Calculated properties

[PET-MAD-S 1.6 (machine-learned potential)] tetragonal H7Rb3Si (space group P4/mbm, no. 127) (remark: without LO-TO splitting): highest zone-center phonon = 1817 cm-1
[r2SCAN+rVV10] GaBr2 (space group Cm): density = 3.925 g/cm³, mean distance to the nearest neighbour = 2.460 Å, lattice constant c = 6.305 Å, β of the conventional cell = 126.3 °, mean distance from the Br site to its first shell of neighbours = 2.341 Å [measured: GaBr2 (phase not stated): density 3.471 g/cm³]
[r²SCAN] orthorhombic Cd2Cu3Ni3 (space group Pmmm, no. 47), keeping the Pt3Ni3Cd2 lattice: bulk modulus = 77 GPa
[vdW-DF2] InScBi (space group P4/nmm): density of states within about 0.2 eV of the Fermi level = 1.002 states/eV per atom
[PET-OMat-S (machine-learned potential)] Ni5Au (space group P4/mmm): shear modulus (Hill average) = 63.05 GPa, Young's modulus (Hill average) = 170.0 GPa, elastic constant C11 = 279.5 GPa, elastic constant C12 = 131.8 GPa, elastic constant C13 = 167.1 GPa, elastic constant C33 = 201.4 GPa
[TASK] monoclinic CaCoF5 (space group C2/m, no. 12): magnetic moment = 0.00 μB/atom
[SevenNet-l3i5 (machine-learned potential)] tetragonal BiO4Sc7Se8 (space group I4mm, no. 107): formation energy = -1.98 eV/atom
[r²SCAN] NbCr6Ge6 (space group P6/mmm): formation energy = 0.05 eV/atom
[MACE-MPA-0 (machine-learned potential)] PtNi2Si (space group I-4m2): formation energy = -0.42 eV/atom
[r²SCAN] rhombohedral FeK2O6Ru (space group R3m, no. 160), -0.5% strain applied along the [0001] axis: lattice constant a = 5.224 Å, lattice constant c = 17.15 Å, density = 4.069 g/cm³, mean distance to the nearest neighbour = 2.066 Å, shortest distance from Fe to its first shell of neighbours = 1.877 Å, longest distance from Fe to its first shell of neighbours = 1.880 Å
[HLE17] monoclinic ordered In2SSe1.5Te0.5 (space group Pm, no. 6), under 4.5 GPa pressure: onset of strong absorption (10 per μm) = 2.022 eV, reflectance at 589 nm = 31.84 %, refractive index at 589 nm = 3.506, extinction coefficient at 589 nm = 0.523, refractive index at 193 nm = 1.941, extinction coefficient at 193 nm = 1.884
[MACE-MPA-0 (machine-learned potential)] PbSnMgTe3 (space group Imm2), +3% biaxial strain in the (100) plane, other dimensions held: energy relative to the unstrained cell = 14.18 meV/atom, mean in-plane stress, positive in tension = 2.171 GPa
[HSE] LiNbO3-type O3SnZn: theoretical smallest direct gap = 3.151 eV [measured: band gap 3.4 eV]
[vdW-DF-C09] Ir2PdZn5 (space group I4/mmm): density of states within about 0.2 eV of the Fermi level = 0.267 states/eV per atom
[HSE] BaBF5 (space group Pmn21), +1.5% biaxial strain in the (001) plane: theoretical smallest direct gap = 9.745 eV
[r²SCAN] IrCo3Ni (space group Imm2), -1% biaxial strain in the (010) plane: density of states within about 0.4 eV of the Fermi level = 1.033 states/eV per atom, largest spin moment on one atom = 2.016 μB, energy relative to the unstrained cell = 1.910 meV/atom, mean in-plane stress, positive in tension = -2.079 GPa